Simulation summary

| compound | space group | method | heat of formation [eV per atom] | experiment |
|---|---|---|---|---|
| Mn<sub>2</sub>NbHf | I4/mmm | r2SCAN | -0.02 | - |
| Au<sub>5</sub>Ti<sub>2</sub>As<sub>2</sub> | Pc | r2SCAN+rVV10 | -0.43 | - |
| BaZn2S3 | Cc | r2SCAN | -1.44 | - |
| FePO<sub>4</sub> | P-1 | r2SCANh | -2.21 | FePO4 (phase not stated): formation enthalpy -1297.5 kJ/mol (298 K) |